compound	space group	case	theory	remark	result
dissociative electron attachment to gas-phase SbCl2(SH) yielding Cl⁻ and SbCl(SH)	-	-	ωB97M-V//ωB97X-D3(BJ)	not checked against measurements	thermodynamic threshold energy at 0 K -0.25 eV
monoclinic ZrO2	No. 14	point defect v_Zr, charge -3, spin 1/2, about C1 symmetry, nucleus: Zr with 7 O at 2.07 to 2.25 Å, 3.2 Å from the atom with the most spin	DD-PBE0 on HSE06 geometries	this charge is never the stable one	⁹¹Zr quadrupole coupling constant CQ -20.0 MHz; Voronoi spin population of the atom -0.003 electrons
gas-phase reaction GaCl2(NEtMe) → GaCl(NEtMe) + Cl	-	-	ωB97M(2)//PBE0-D3(BJ)	not checked against measurements	enthalpy of bond dissociation at 298 K 424.1 kJ/mol
decomposition of adsorbed cyclic CH(SiH3)CHCHCHCH to adsorbed cyclopentadienyl and adsorbed SiH3 on the silicon-terminated (011) surface of RhSi in the MnP structure (axes ordered b < a < c)	-	-	harmonic transition-state theory on rev-vdW-DF2	this method missed its lab check on barriers; a pose with a barely broken bond is lower; it probably has a faster way to split; only an estimate, as no saddle converged	log10 k_fwd (s⁻¹) at 200 °C 9.3; log10 k_fwd (s⁻¹) at 300 °C 10.0; log10 k_fwd (s⁻¹) at 400 °C 10.6
dissociative electron capture by gaseous PCl3 to give PCl2⁻ and atomic chlorine	-	-	B2GP-PLYP-D3(BJ)//ωB97X-D3(BJ)	not checked against measurements	thermodynamic threshold energy at 0 K 1.65 eV
bare Mo(110)	-	reaction SiMe2(C2H4CF3)(NMe2) → C7H15F3NSi* + H* (by C-H scission; SiMe2(C2H4CF3)(NMe2) = (dimethylamino)dimethyl(3,3,3-trifluoropropyl)silane), 1.12 nm² cell	r2SCAN+rVV10	-	dTS(C–H) of the bond cleaved in the reaction 1.48 Å; lower limit of the transition-state imaginary frequency 1072 cm⁻¹; zero-point correction to the TS energy referenced to the separated reactants -0.18 eV
SiO2 on relaxed Si0.75Ge0.25(001)	-	Ge atom (bonded to 3 Si at 2.39 to 2.40 Å and 1 Ge at 2.45 Å; 7.9 Å into the Si0.75Ge0.25 from the interface) in a stack	HSE06 ΔSCF	atoms' shifts narrowly missed their lab check; one small model of the interface; the alloy is an ordered stand-in	germanium 2p binding energy minus its average over the interior of the Si0.75Ge0.25 0.00 eV
gas-phase reaction HfCpCl3 + Si(OSiH3)3 → HfCpCl2 + SiCl(OSiH3)3	-	second reactant: a molecular model of an E′ centre, which is a threefold Si with an unpaired electron; surface modeled: silica	r2SCAN-D4//ωB97X-D3(BJ)	not checked against measurements; strong spin-orbit coupling is left out	H(TS) − H(separated reactants) at 298 K on the doublet (S = 1/2) surface 5.3 kJ/mol
Pt single atom on free-standing 1L 1H-MoS2 with an opposite-face S divacancy at minimum separation, at 6% biaxial tensile strain	-	where it lands	r2SCAN+rVV10	-	Bader charge of Pt -0.81 e; shortest platinum–molybdenum distance 2.40 Å
CH2C* dissociation to CHC* + H* on Si-terminated PtSi(011) (cell axes ordered b < a < c)	-	-	rev-vdW-DF2	-	length of the breaking C-H bond in the transition state 1.35 Å; magnitude of the TS imaginary frequency with the slab atoms held fixed 716 cm⁻¹; total net Bader charge of the adsorbed species in the TS geometry -0.91 e; ZPE correction to Ea,fwd -0.18 eV
Si42C10O64 model of amorphous silicon oxycarbide containing 9 at.% carbon and no hydrogen	-	one H2O molecule, at one cell's bottleneck, in a ring of 9 Si and 9 O atoms, centred 2.36 Å from the nearest atom of the undisturbed glass, closest contact H to O 1.71 Å	PBE0-D3(BJ) on r2SCAN+rVV10 geometries	not checked against measurements; the glass is a bond-switching model; for the intact gas, which may also react with the glass	Ea for permeation (highest transition state on the easiest route through the glass vs. the free gas) 0.02 eV; bottleneck energy of the easiest diffusion path through the glass, relative to the most stable site 0.77 eV
monoclinic ZrO2, space group P21/c, doped with bismuth (6.25% of cation sites) and containing 1.56% compensating oxygen vacancies	-	stress-free, one quasi-random Zr30Bi2O63 cell	DFT (PBEsol)	not checked against measurements	shortest lattice parameter of the pseudocubic cell 5.142 Å; intermediate-length cell edge in the pseudocubic setting 5.247 Å; length of the longest pseudocubic cell edge 5.308 Å